## hexagonal Al2Pt4ScY in P-6m2
DFT (r2SCAN) results
electron-phonon resistivity at 300 K: 18.8 uOhm cm